First-principles data

With rev-vdW-DF2, we obtain for a neutral Ge-on-Si antisite defect (site 4 of 5) in GeSi$_{11}$ in P31m (Si-rich environment, 36 atoms per supercell) (remark: doubtful: it includes the strain energy of another functional's geometry) a defect formation energy of -0.2 eV. With DSH, we obtain for a neutral vacancy on the N sublattice (site 7 of 8) in AlGa$_2$In$_5$N$_8$ in P3m1 (48 atoms per supercell) (remark: doubtful: the moment doesn't fit the electron count, so bands are partly filled on this k-mesh) a calculated widest gap near the Fermi level of 1.426 eV, a calculated gap between filled and empty levels of 0.000 eV, a net spin moment of the cell of 0.778 μB and a largest spin moment on one atom of 0.034 μB. With SevenNet-0 (machine-learned potential), we obtain for Ca4MgTe3S2 in Imm2 an energy of formation of -1.6 eV per atom. Calculations on Ag$_3$Mn$_3$Na$_3$STe$_5$ in P3 (dopants far apart) with PET-OMat-S (machine-learned potential) (remark: not the ground state) yield an interaction energy of the pair (negative for attraction) of -0.049 eV.